First-principles data

DFT (PBEsol) predicts that one adsorbed Mo atom on the bare (110) surface of InP (remark: the same calculation in r2SCAN+rVV10 missed its lab check on barriers; the adatom is metastable, as it's lower once it enters or rearranges the surface; it may sink or react before it hops; it lies within the top layers, so is no ordinary adatom; assumes that the spin changes freely along the path; functionals disagree on its spin) has a hopping diffusion barrier in the easiest direction of 0.993 eV and a hopping diffusion barrier in the second easiest direction of 2.107 eV. r2SCAN+rVV10 predicts that a single adatom of Ru on Co(0001) with one quarter of its top-layer sites taken by Ta (remark: not checked against measurements; the added element's arrangement is assumed) has a hopping diffusion barrier in the easiest direction of 0.547 eV and a barrier for exchange with a surface atom of 1.011 eV. DFT (PBEsol) predicts that a single Ru adatom on one layer of pseudomorphic Pd on Cu(100) (remark: not checked against measurements; the adatom is metastable, as it's lower once it enters or rearranges the surface; the adatom is partly embedded, or the surface buckles under it; probably depends on the cell's size; the added element's arrangement is assumed) has a hopping diffusion barrier in the easiest direction of 0.675 eV and a barrier for exchange with a surface atom of 0.829 eV. rev-vdW-DF2 gives a single Co adatom on TiN(111), with a full layer of O in the places of the next N (remark: the same calculation in r2SCAN+rVV10 missed its lab check on barriers; an idealized termination) a hopping diffusion barrier in the easiest direction of 0.442 eV.